{"formula": "OH-terminated amorphous Ta₂O₅ (4.7 OH nm⁻²)", "case": "surface O atom (bonded to H and Ta, and to Al of the adsorbate; 0.8 Å below the adsorbate-free surface's top heavy atom; one of 2 alike) beside the adsorbed product of the step O-H* + AlMe2Cl → O-AlMeCl* + CH4, coverage 0.79 per nm²", "xc": "HSE06 ΔSCF on r2SCAN+rVV10 geometries", "remark": "its lab check passed, but had no case like this; one small patch, and a learned potential made the glass; the surface is metastable, as it has a lower form; the product may have lower forms", "O 1s BE (vs. E_vac of the adsorbate-free surface, one-point calibration to experiment) [eV]": 536.76, "O 1s BE shift from the substrate signal [eV]": 1.44}
{"formula": "amorphous In-Ga-Zn-O (In:Ga:Zn = 3:2:1)", "case": "H atom (neighbours In at 1.79 Å (which has 5 O), Ga at 1.97 Å (4 O), Zn at 2.00 Å (4 O); nearest O at 2.16 and 2.42 Å) at interstitial H (charge -1; as H on metal; nearest metals In at 1.8 Å, Ga at 2.0 Å, Zn at 2.0 Å, Ga at 2.8 Å and Ga at 3.1 Å)", "xc": "DFT (r2SCAN)", "remark": "such values missed their lab check, which had only other elements; a learned potential made the glass; usually not the lowest form at this charge", "²H NMR quadrupolar coupling parameter C_Q [MHz]": 0.052, "asymmetry parameter η of the electric field gradient tensor": 0.55}
{"formula": "the aqueous cleavage of the Sn-O bond of Sn(OH)F2-OSn(OH)3 (a cluster model of SnO2) by HCl", "case": "3 further explicit waters, etchant at 1 mol/L, its parts already together, a path on which the metal first binds the new group", "xc": "r2SCAN-D4/SMD//B3LYP-D4", "remark": "this method missed its lab check; includes the metal's uptake of water; the metal may hold too few waters; forms with a further bridge, which can be much lower, were left out", "ΔG of the reactant complex vs. separated reactants (25 °C) [kJ mol⁻¹]": -124.0, "Gibbs energy of activation Δ‡G for TS1 measured from the isolated reactants (formation of the Sn-Cl bond, 25 °C) [kJ mol⁻¹]": -101.9, "ΔG(separated reactants → intermediate) at 25 °C, with the bond still intact and a new ligand other than water on the metal [kJ mol⁻¹]": -184.4, "ΔG‡(TS2) with respect to the separated reactants for Sn–O bond scission at 25 °C [kJ mol⁻¹]": -125.6, "ΔG(separated reactants → product complex) at 25 °C [kJ mol⁻¹]": -149.7}
{"formula": "molybdenum silicide Mo₃Si", "sg": "Pm3̄n", "case": "Cr3Si-type structure, in shear on (001) along [010], other stresses relaxed", "xc": "DFT (r2SCAN)", "min. phonon freq. (21% shear strain, small-supercell q-points, excl. Γ acoustic modes, imaginary if < 0) [THz]": 2.64, "min. phonon freq. (28% shear strain, small-supercell q-points, excl. Γ acoustic modes, imaginary if < 0) [THz]": 0.59}
{"formula": "anatase TiO₂ (I41/amd) doped with Ce on 6.25% of the Ti sites (1.8×10²¹ cm⁻³)", "case": "periodic array of neutral dopants, at the undoped r2SCAN lattice, no spin-orbit coupling", "xc": "DFT (r2SCAN)", "remark": "not checked against measurements", "electron–dopant coupling strength (RMS matrix element × cell volume, Δk = 0.66 Å⁻¹, 0.12 eV from the CB edge) [eV Å³]": 61}
{"formula": "amorphous SiO₂ with 1.4 free OH per nm²", "case": "ligand transfer O* + COCl2 → O-COCl* + Cl*, which hands Cl to a top Si atom (originally bonded to 4 O), 1.45 nm² cell", "xc": "ωB97M-V//r2SCAN+rVV10", "remark": "not checked against measurements; one patch of a glass that a learned potential made; the site is in a strained three-membered ring; the surface is metastable, as it has a lower form", "E(TS) − E(adsorbed state) [eV]": 1.71, "apparent activation barrier relative to the separated reactants [eV]": 1.13, "reverse barrier [eV]": 2.63, "overall barrier (largest rise from any state to a later one) [eV]": 1.71}
{"formula": "amorphous Zr2Al2O7", "case": "reaction Zr-O + HCl → Zr-Cl + H-O of one molecule with one Zr-O bond, at one 2.32 Å bond picked as typical, with the attacked Zr bonded to 8 O, and the leaving O to 2 Al and 2 Zr at angles of 95°, 97° and 107° to the bond", "xc": "r2SCAN+rVV10", "remark": "this method missed its lab check on reaction energies; a learned potential made the glass; other bonds change too; the search is unsure in glasses with a metal; the molecule falls apart with no barrier; the attacked bond doesn't fully break", "ΔEr with respect to the isolated gas molecule and the empty glass host (exothermic if < 0) [eV]": 1.89}
{"formula": "clean (0001) surface of ruthenium", "case": "band of the bend of CH bonded to two C and Ru (the 7th highest in wavenumber of 7 such; 6 modes per cell) at the reacting site after the step RuCp2 → Ru(C5H5)* + C5H5*, 1.0 nm² cell", "xc": "DFT (PBEsol)", "remark": "such values missed their lab check in r2SCAN+rVV10; the product may have lower forms", "intensity-weighted mean harmonic frequency [cm-1]": 755}
{"formula": "amorphous In-Ga-Zn-O (In:Ga:Zn = 2:3:1)", "case": "mean spectrum of 8 random O atoms, defect-free, quenched sample 7, 1 eV broadening, energy scale calibrated to ZnO's measured peak", "xc": "r2SCAN with half a core hole", "remark": "such values missed their lab check; a learned potential made the glass", "X-ray absorption onset E_onset at the O K edge (0.25 Mb criterion) [eV]": 532.06, "centre of gravity of the oxygen K-edge X-ray absorption spectrum over 528–548 eV [eV]": 538.79, "photon energy of the 1st of 2 absorption maxima at the oxygen K edge [eV]": 534.4, "O K-edge XAS peak position (peak 2 of 2) [eV]": 537.2}
{"formula": "wurtzite AlN with Sr on 8.33% of the cation sites and Zr on 8.33% of the cation sites", "case": "stress-free, one quasi-random Al40Sr4Zr4N48 cell, uniform polarization reversal through the layered hexagonal structure", "xc": "r2SCAN+rVV10", "remark": "this method missed its lab check; real films switch at far lower fields", "forward intrinsic coercive field (maximum-slope estimate from the switching path) [MV/cm]": 33.8, "backward intrinsic coercive field (maximum-slope estimate from the switching path) [MV/cm]": 27.9}
{"formula": "monoclinic HfO₂", "case": "C–Ta complex (C_O–Ta_Hf), in its lowest form at each charge", "xc": "DFT (r2SCAN)", "remark": "the supercell may bias an open shell's anisotropy; not checked against measurements", "linear strain dependence of the formation energy under in-plane biaxial tension on (001), defect charge +2, Fermi level pinned at the valence band edge [meV/%]": 6, "strain derivative of the defect formation energy under uniaxial tension along [100], charge state +2, Fermi level at the VBM [meV/%]": 42}
{"formula": "(110) face of bare tungsten", "case": "ordered monolayer of the phosphonic acid C6H2F5O3P (R-PO(OH)2 → RPO3H* + ½ H2, R = pentafluorophenyl), 3.54 molecules per nm², 2 per cell", "xc": "optB88-vdW on rev-vdW-DF2 geometries", "remark": "this kind of calculation missed its lab check; such changes were mostly too negative; noisy by about 0.05 eV", "Φ_coated − Φ_uncoated [eV]": -1.11}
{"formula": "otherwise clean (110)-oriented InP surface", "case": "reaction Ga(CH3)2* → GaCH3* + CH3* (decomposition of an adsorbed fragment; the group's CH3 moves to a surface In atom that is bonded to its site, and its Ga atom bonds to a surface P atom that is two bonds from its site) at two bonded surface atoms (In-CH3 and P-Ga(CH3)2), 1.47 nm² cell", "xc": "transition-state theory on rev-vdW-DF2//r2SCAN+rVV10", "remark": "r2SCAN+rVV10 missed its lab check on barriers", "log10(k/s⁻¹) at 400 °C": 6.8, "log10(k/s⁻¹) at 550 °C": 7.9, "log10(k/s⁻¹) at 700 °C": 8.6}
{"formula": "clean (111) surface of platinum", "case": "N atom (bonded to 2 H and C) of intact adsorbed aniline, coverage 0.94 per nm²", "xc": "r2SCAN on r2SCAN+rVV10 geometries", "ground-state partial charge on N from Bader analysis [e]": -1.30, "net Bader charge of the core-ionized nitrogen atom, core-hole charge included [e]": -1.32, "increase in the adsorbate's Bader electron population with the core hole (an overestimate of the charge transfer)": 0.67}
{"formula": "amorphous In-Ga-Zn-O (In:Ga:Zn = 4:1:1)", "case": "In atom (neighbours O at 2.10, 2.14, 2.32, 2.33 and 2.44 Å; H at 1.85 Å; nearest metal In at 3.15 Å; 1.85 Å from the defect) at an O vacancy holding one H (charge +1; as H on metal; the missing O was bonded to 3 In; nearest metals In at 2.1 Å, In at 2.3 Å, In at 2.5 Å, In at 3.1 Å and In at 3.2 Å)", "xc": "DFT (r2SCAN)", "remark": "not checked against measurements; a learned potential made the glass; without the cell's charged background, about 0.2 eV higher per unit of positive charge; with the core hole its sign may differ", "In 1s binding energy shift in the initial-state approximation, relative to the In mean in the pristine film [eV]": 0.49, "initial-state indium 1s core-electron binding energy minus that of the same atom without the defect [eV]": 0.44}
{"formula": "ordered In₀.₅Al₀.₅P", "sg": "P4̄m2", "case": "N in an interstitial position (Nᵢ)", "xc": "DFT (r2SCAN)", "nearest-neighbor N-P distance (charge state +1) [angstrom]": 1.58, "nearest-neighbor N-P distance (charge state 0) [angstrom]": 1.67, "nearest-neighbor N-P distance (charge state -1) [angstrom]": 1.72}
{"formula": "MgO", "sg": "Fm-3m", "case": "Zr on Mg's site, net spin 1 μB at charge +1 and 2 μB at charge 0", "xc": "HISS + one-dimensional multiphonon theory with HSE06 coupling", "remark": "the carrier changes its orbital on the way; from an extrapolated curve; other routes probably dominate; such values missed their lab check badly, and real capture can be far faster", "direct multiphonon electron capture cross-section at 300 K, charge state +1 [cm²]": 1.6e-18}
{"formula": "interstitial O near the interface of amorphous SiO2 on amorphous InGaZnO4", "case": "4.7 Å into the amorphous InGaZnO4 from interface 1, bonded to 1 Ga + 1 In + 1 O at charge +2, bonded to 2 Ga + 2 In at charge -2", "xc": "hybrid DFT (HSE06)", "remark": "one site in one model; a metastable level; includes a wider rearrangement of the stack; not converged with the cell's size; this method missed its lab check", "defect level (-1/-2) above EV of a-InGaZnO₄ [eV]": 1.31, "separation between the amorphous InGaZnO₄ conduction-band edge and the -1/-2 trap level, EC − Et [eV]": 1.32, "defect level (-1/-2) above EV of a-SiO₂ [eV]": 1.66, "separation between the amorphous SiO₂ conduction-band edge and the -1/-2 trap level, EC − Et [eV]": 5.81}
{"formula": "ZB GaAs", "case": "W-for-Ga substitution (W_Ga), charge 0, spin 1/2, about D2d symmetry, nucleus: As with 4 Ga at 2.45 to 2.46 Å, 6.17 Å from the atom with the most spin, mean of 4 alike", "xc": "DD-PBE0 on HSE06 geometries", "remark": "the ground state is unsure; the isotropic part lacks core polarization", "isotropic part of the ⁷⁵As hyperfine interaction [MHz]": 9.79, "⁷⁵As dipolar hyperfine coupling A_dip (A∥ = A_iso + 2A_dip) [MHz]": 1.55}
{"formula": "amorphous ternary oxide containing indium and gallium in a mole ratio of 2 to 1", "case": "O atom (neighbours Ga at 2.08 Å (which has 5 O), In at 2.14 Å (6 O), In at 2.19 Å (6 O), In at 2.22 Å (6 O)), defect-free, quenched sample 6, 1 eV broadening, energy scale calibrated to ZnO's measured peak", "xc": "r2SCAN with a full core hole", "remark": "not checked against measurements; a learned potential made the glass", "O K-edge σ_abs at peak 1 of 3 [Mb]": 1.32, "σ_peak (O K-edge, 2nd of 3 peaks) [Mb]": 0.85, "peak absorption cross section σ_peak at the oxygen K edge (3rd peak out of 3) [Mb]": 0.36}
{"formula": "β-Si₃N₄(0001) (OH: 6.0 nm⁻², NH: 6.0 nm⁻²)", "case": "band of the antisymmetric Si-N stretch of NH bonded to two Si (mixed with the Si-O stretch of OH bonded to Si; one mode per cell) at the reacting site before the step O-H* + HfCl4 → O-HfCl3* + HCl, 1.5 nm² cell", "xc": "r2SCAN+rVV10", "remark": "such values missed their lab check in r2SCAN+rVV10", "band position (harmonic approximation) [cm-1]": 940}
{"formula": "OH-terminated anatase TiO₂(001) (4.7 terminal OH nm⁻²)", "case": "surface Ti atom (bonded to 6 O; 1.5 Å below the adsorbate-free surface's top heavy atom; Ti-O 1.83 to 2.18 Å) beside intact adsorbed ZrCl4, coverage 0.78 per nm²", "xc": "r2SCAN ΔSCF on r2SCAN+rVV10 geometries", "remark": "its lab check passed, but had no case like this; the real surface's full reconstruction is left out; less sure, as electrons probably drifted into a level that the hole pulls down; less sure for a transition metal in a compound", "Ti 2p3/2 BE shift from the substrate signal [eV]": 0.00, "core-hole screening contribution to the Ti 2p3/2 BE shift relative to the substrate signal [eV]": 0.01}
{"formula": "clean (2 × 1) Si(001) surface", "case": "band of the symmetric Sn-H stretch of SnH2 bonded to Ge (one mode per cell) at the reacting site after the step SnH4(g) → SnH3* + H* (at neighbouring atoms of two dimers in one row (bare Si and bare Ge)), 2.4 nm² cell", "xc": "r2SCAN+rVV10", "remark": "the product may have lower forms", "average interatomic distance in the bonds that stretch [angstrom]": 1.719, "bond-parallel Cartesian force constant k∥ between the two bonded atoms [eV/Å²]": 12.6}
{"formula": "the reaction Rh(C2H4)2(acac)* → Rh(C2H4)2* + acac* on Rh(100)", "case": "acac: acetylacetonate", "xc": "RPBE//rev-vdW-DF2", "remark": "DFT didn't follow the whole path", "transition-state energy relative to the adsorbed reactant [eV]": 0.54, "TS energy vs. gas-phase reactant [eV]": 0.46}